Simulation summary

1. scheelite-type MoEuO4: HLE17 largest spin moment on one atom 6.482 μB
2. CrTlBF6 in P1: HLE17 largest spin moment on one atom 3.808 μB